| compound | symmetry | system | functional | EA [eV] | experiment |
|---|---|---|---|---|---|
| zinc-blende HgTe(1 1 0) surface | - | 6.9 Å thick film | HSE | 3.96 | HgTe (F-43m): electron affinity 5.5 eV |
| ordered Mg0.2Cd0.8Se(11-20) surface | R3m | 4.4 Å thick film | PBEsol+D3 | 3.59 | - |
| ordered PbS0.5Se0.5(11-20) surface | P3m1 | 5.0 Å thick film | SCAN | 2.76 | - |
| BeCl2 | P-3m1 | freestanding sheet, thickness of 2 layers | rSCAN | 1.57 | - |